Sc4Zr2C3S3 (space group C2/c) / r²SCAN / EFG tensor eigenvalue V_zz for Zr 1.27 ×10²¹ V/m² / Zr-site field-gradient asymmetry parameter 0.21 / Zr quadrupolar coupling magnitude 5.40 MHz / highest pure quadrupole resonance frequency of zirconium 1.61 MHz